DFT results

TiVCu in P4/nmm by r2SCAN -> total magnetic moment per atom 0.00 μ_B/atom